Computed values

## underdense amorphous InGaZnO$_4$ of density 4.75 g/cm³, O atom (bonded to 1 In, 1 Ga and 1 Zn at 1.85 to 2.12 Å), melt-quench model no. 4, without defects
r²SCAN with semicore states results
remark: such values missed their lab check; a learned potential made the glass
oxygen-17 quadrupolar coupling C_Q: 5.86 MHz